CH3CHNCH3 adsorbed on Al/Sc-terminated Al3Sc(111) by detailed balance with unit sticking on rev-vdW-DF2 (remark: this method missed its lab check on binding energies) => log10 of the desorption rate constant in s⁻¹ at 200 °C -0.1, log10 of the desorption rate constant in s⁻¹ at 300 °C 3.0, log10 of the desorption rate constant in s⁻¹ at 400 °C 5.2
gas-phase EI fragmentation pathway SnF(NH<sub>2</sub>) + e⁻ → [SnF]⁺ + NH<sub>2</sub> + 2e⁻ by B2GP-PLYP-D3(BJ)//ωB97X-D3(BJ) (remark: not checked against measurements) => thermodynamic energy threshold E<sub>thr</sub> at 0 K 10.55 eV
Mo native oxide, modeled as a-MoO<sub>3</sub> with 4.1 OH/nm², reaction O-H* + MoOF4 → O-MoOF3* + HF, 1.46 nm² cell, gas at 10 Pa by transition-state theory on ωB97M-V//r2SCAN+rVV10 (remark: r2SCAN+rVV10 missed its lab check on sticking probabilities; a lower path may exist; from a constrained structure, not a true saddle; one patch of a glass that a learned potential made; other bonds change too; the product isn't quite the equation's; with estimated vibrations) => base-10 logarithm of the per-site net rate in s⁻¹ at 150 °C, assuming no competing reactions -1.8, base-10 logarithm of the per-site net rate in s⁻¹ at 250 °C, assuming no competing reactions -0.8, base-10 logarithm of the per-site net rate in s⁻¹ at 350 °C, assuming no competing reactions -0.3, base-10 logarithm of the per-site net rate in s⁻¹ at 450 °C, assuming no competing reactions 0.1
Al substituting for Ru at the coincidence interface of RuAl(110) with Ti(0001), one antisite atom per 1.26 nm², matched at 10:18 surface cells, rotated by 5.3°, Ti strained by -2.2% and -4.2% by DFT (PBEsol) (remark: not checked against measurements; an idealized interface, with no sites tried inside the Ti; a lower structure may exist; a lower, rearranged form isn't counted) => impurity segregation energy at the most favourable site with respect to a substitutional lattice site in bulk RuAl (negative = exothermic) 0.05 eV
IGZO (InGaZnO<sub>4</sub>) (P2/m), vacancy on the Zn sublattice neighboring a N atom occupying an O lattice site, Ga and Zn ordered in rows, charge -2, spin 1/2, on the O site with 2 Ga and 2 Zn at a mean 2.03 Å, about Cs symmetry by r2SCAN on HSE06 geometries => summed spin population Σρ(Ga) -0.02 electrons, summed spin population Σρ(In) 0.00 electrons, summed spin population Σρ(N) 0.90 electrons, summed spin population Σρ(O) 0.12 electrons, summed spin population Σρ(Zn) 0.00 electrons
wurtzite gallium(III) nitride, migration of the Ge<sub>Ga</sub>–V<sub>Ga</sub> pair, path: the lowest for long-range travel within one plane, charge -2 by DFT (PBEsol) (remark: not checked against measurements) => E<sub>m</sub> 2.37 eV
adsorbed SiF<sub>3</sub>I on Si-terminated Mo<sub>3</sub>Si(110) by detailed balance with unit sticking on r2SCAN+rVV10//rev-vdW-DF2 (remark: the same calculation in rev-vdW-DF2 missed its lab check on binding energies) => log10 of the desorption rate constant in s⁻¹ at 200 °C 11.1, log10 of the desorption rate constant in s⁻¹ at 300 °C 11.9, log10 of the desorption rate constant in s⁻¹ at 400 °C 12.4
polar orthorhombic (Pca21) ZrO<sub>2</sub> with Sc on 12.5% of the cation sites and Ta on 12.5% of the cation sites, stress-free, one quasi-random Zr24Sc4Ta4O64 cell, single domain, axis 1 the long one and 3 along the polarization as counted from fluorite by r2SCAN+rVV10 (remark: not checked against measurements) => stress-form piezoelectric constant (e33) -1.65 C/m², stress-form piezoelectric constant (e31) -2.04 C/m², stress-form piezoelectric constant (e32) -1.92 C/m², stress-form piezoelectric constant (e15) -0.34 C/m², stress-form piezoelectric constant (e24) 0.70 C/m²